- Ca4MgRh intermetallic (C2/c, #15): r2SCAN ΔHf -0.21 eV atom⁻¹